DFT results

According to HSE06, an O vacancy in amorphous In-Sn oxide (In:Sn = 5:1) (mean over 10 sites with 4 In around the O site) (remark: a learned potential made the glass; not checked against measurements) has a smallest single-jump barrier for the vacancy to move, charge +2 of 0.71 eV.
According to DD-PBE0, F_O in amorphous In-Ga-Zn-O (In:Ga:Zn = 4:1:1) (mean value over the sites) (remark: a learned potential made the glass; not checked against measurements; a lower hop is often missed; one hop doesn't show how mobile it is) has a lowest single-hop migration barrier of F, charge +1 of 1.63 eV.
At the r2SCAN level, interstitial O in amorphous In-Ga-Zn oxide (In:Ga:Zn = 2:1:3) (mean over sites) (remark: a learned potential made the glass; not checked against measurements; it may sooner change its charge at most sites; a lower hop is often missed) shows a lowest single-hop barrier (charge 0, the O-O bond passes to another pair of O) of 1.09 eV.
At the r2SCAN level, an O vacancy in amorphous In-W oxide (In:W = 5:1) (mean over sites) (remark: a learned potential made the glass; not checked against measurements) shows a smallest single-jump barrier for the vacancy to move, charge +2 of 0.63 eV.
According to DD-PBE0, hydrogen-occupied oxygen vacancy (one H) in a-In-Si-Zn-O, metal atomic ratio In:Si:Zn = 3:1:2 (mean value over the sites) (remark: a learned potential made the glass; not checked against measurements) has a smallest single-jump barrier for metal-bonded H to form a hydroxyl group, charge state +1 of 1.15 eV and a lowest saddle-point energy relative to the initial site for one H hop between metals, q = +1 of 1.39 eV.
At the HSE06 level, O-vacancy defect in an a-In-Al-O film composition of In:Al = 2:1 (atomic) (mean value over the sites) (remark: a learned potential made the glass; not checked against measurements) shows a smallest single-jump barrier for the vacancy to move, charge +2 of 0.59 eV.
According to HSE06, F_i in a-In-Zn-O (In:Zn = 2:1) (mean value over the sites) (remark: a learned potential made the glass; not checked against measurements; a lower hop is often missed; one hop doesn't show how mobile it is) has a lowest single-hop migration barrier of F, charge -1 of 0.99 eV.
At the HSE06 level, H_i in a-In-Zn-O (In:Zn = 1:5) (mean over 15 sites with 3 Zn around the hydroxyl's O) (remark: a learned potential made the glass; not checked against measurements) shows an E_a,min (single proton hop to another O, q = +1) of 0.60 eV.
According to HSE06 (relaxed in HSE06), interstitial O₂ in a-InGaZnO with In:Ga:Zn = 3:2:1 (void-adjacent site average) (remark: a learned potential made the glass; not checked against measurements; it may sooner change its charge at most sites; a lower hop is often missed; one hop doesn't show how mobile it is; the sites that gave a value needn't be typical) has a minimum activation energy for a single O₂ diffusion jump in the 0 charge state of 1.91 eV.
At the DD-PBE0 level, F_O in amorphous In-Ga-Zn-O (In:Ga:Zn = 5:1:6) (mean value over the sites) (remark: a learned potential made the glass; not checked against measurements; a lower hop is often missed; one hop doesn't show how mobile it is) shows a lowest single-hop migration barrier of F, charge +1 of 1.74 eV.